Formula	System	Method	Remark	Result
polar Pca2_1 Hf0.5Zr0.5O2(001) slab between the Ti faces of two TiN(111) electrodes shorted together	8 cation planes thick, ordered alloy, at -2% biaxial strain, rock-salt TiN strained to fit the film, abrupt single-domain model, polarization counted from cubic fluorite	LDA on r2SCAN+rVV10 geometries	the same calculation in HSE06 missed its lab check	electron barrier height for polarization directed away from the interface 0.82 eV; n-type SBH (polarization into the interface) 0.50 eV; hole barrier height for polarization directed away from the interface 3.17 eV; hole barrier Φh at the interface with positive bound polarization charge 3.49 eV
short-circuited Mo(110)/Hf0.5Zr0.5O2(100)/Mo(110) capacitor with a tetragonal (P42/nmc) film	8 cation planes thick, ordered alloy, clamped to the polar phase's lattice, pseudocubic indices, fourfold axis in the plane along the polar phase's long axis, bcc Mo strained to fit the film, abrupt single-domain model	PBEsol with a finer k-mesh on r2SCAN+rVV10 geometries	the same calculation in HSE06 missed its lab check	(φn,top + φn,bottom)/2 0.95 eV; average p-type Schottky barrier height of the two interfaces 3.25 eV
ferroelectric o-phase (Pca21) Hf0.5Zr0.5O2 (001) layer between two grounded W (110) contacts	8 cation planes thick, ordered alloy, bcc W strained to fit the film, abrupt single-domain model, polarization counted from cubic fluorite, with 1 O added for each outermost cation at its top interface, polarized toward the top interface	PBEsol with a finer k-mesh on r2SCAN+rVV10 geometries	the same calculation in HSE06 missed its lab check	electron barrier height for polarization directed away from the interface 1.29 eV; n-type SBH (polarization into the interface) 1.22 eV; hole barrier height for polarization directed away from the interface 2.74 eV; hole barrier Φh at the interface with positive bound polarization charge 2.81 eV
ferroelectric o-phase (Pca21) Hf0.5Zr0.5O2 (111) layer between two grounded Ru (0001) contacts	6 cation planes thick, ordered alloy, hcp Ru strained to fit the film, abrupt single-domain model, polarization counted from cubic fluorite, with 1/2 O added and 1/2 H added for each outermost cation at its top interface, polarized toward the top interface	r2SCAN+rVV10	the same calculation in HSE06 missed its lab check; the film became distorted at an interface	electron barrier height for polarization directed away from the interface 1.99 eV; n-type SBH (polarization into the interface) 2.63 eV; hole barrier height for polarization directed away from the interface 2.66 eV; hole barrier Φh at the interface with positive bound polarization charge 2.02 eV